Simulation summary

At the r2SCAN+rVV10 level, a Mo atom (bonded to 5 Cl, and to O of the surface) of intact adsorbed MoCl5 on p(2×2)-O/Ir(111) (0.25 ML, fcc hollow) (adsorbate coverage of 0.98 per nm²) (remark: may be in another magnetic state; at best metastable, as a reacted form is lower; a bond of the surface opens) shows a shortest bond length Mo-Cl of 2.26 Å, a longest bond length Mo-Cl of 2.62 Å, a bond length Mo-O (to the surface) of 1.76 Å and a height above the adsorbate-free surface's top heavy atom of 2.3 Å.